Calculated properties

Formula	Symmetry	System	Method	Remark	net magnetic moment of the simulation cell (spin only) [μB]	Maximum atom-resolved spin moment [μB]
RbSnBi	P63mc	Ga substituting for Sn, 1 in 8	AM05	doubtful	0.096	0.043
trigonal ordered W0.5Mo0.5STe	P-3m1	substitutional bromine impurity at the tellurium site (Br_Te) (site 2 of 2), with 6.25% bromine	rVV10	doubtful	0.147	0.031
rhombohedral ordered Cd0.25Hg0.75Se0.75Te0.25	R3m	neutral antisite tellurium on the cadmium sublattice (Te_Cd), supercell size: 32 atoms	LDA	doubtful	0.236	0.111
monoclinic MnCuNaSe2	Cm	substitutional bromine impurity at the selenium site (Br_Se) (next to 1 Cu and 3 Mn), 1 out of 12	r2SCAN+rVV10	-	1	4.314
hexagonal MnBaCO3F2	P63/m	substitutional chlorine impurity at the oxygen site (Cl_O), 1 out of 18	BLYP	-	29	4.570
trigonal Sn4Ge3Si5	P3m1	substitutional arsenic impurity at the silicon site (As_Si) (site 5 of 5), 1 out of 15	r2SCAN	doubtful	0.297	0.026
trigonal ordered AlP0.75As0.25	P3m1	substitutional silicon impurity at the arsenic site (Si_As), 1 out of 4	rMS-RPBEl	doubtful: the moment doesn't fit the electron count, so bands are partly filled on this k-mesh	0.565	0.094
trigonal FeBaS2O8	P-3	neutral sulfur-site vacancy (V_S), supercell size: 36 atoms	r2SCAN	doubtful	12	3.236